[PET-OMAD-S (machine-learned potential)] Y3LuSb2Te2 in Cm (remark: doubtful: the reference from which the result counts may be unsound): energy of mixing from Y2SbTe and Lu2SbTe in the R-3m structure = 12.51 meV/atom